Simulation summary

compound, space group, method, computed smallest direct gap [eV]
Ge, "P4₃2₁2, no. 96", GGA-PBE, 0.459
BrClK₂, "R3̄m, no. 166", HSE, 5.692